| Crystal | Case | Functional | Remark | Result |
|---|---|---|---|---|
| decomposition of surface-bound N₂H₄ to surface-bound NH₂NH and H on Ir(211) with 12.8 coadsorbed F atoms per nm² | supercell area of 1.09 nm² | rev-vdW-DF2 | this method missed its lab check on clean surfaces' barriers | reverse activation barrier from the separately adsorbed products 0.75 eV; energy of the transition state less that on the clean surface, both relative to the gas -0.49 eV |
| Si₃H₈* → SiH₃SiHSiH₃* + H* on Ni/Si-terminated NiSi(111) with 1.9 acac per nm² | 1.54 nm² cell, acac: acetylacetonate | rev-vdW-DF2 | this method missed its lab check on clean surfaces' barriers | reverse activation barrier from the separately adsorbed products 1.18 eV |
| surface step SiH₃CH₃* → CH₃* + SiH₃* on Si-terminated tetragonal MoSi₂(112) with a preadsorbed C₆H₆ coverage of 1.8 nm⁻² | supercell area of 1.65 nm² | rev-vdW-DF2 | this method missed its lab check on clean surfaces' barriers; an adsorbed state may be short-lived | reverse activation barrier from the separately adsorbed products 2.16 eV |
| the reaction HCOOH* → HCO* + OH* on Mo(321) precovered with 3.0 (CH3)3CN per nm² | 1.67 nm² cell | RPBE//rev-vdW-DF2 | the layer has a lower arrangement that the search missed; counts from the reactant's rearranged layer; the top may be too high, as its layer is in a higher form than the reactant's; the search may have missed a lower arrangement of the layer | reverse activation barrier from the separately adsorbed products 2.44 eV |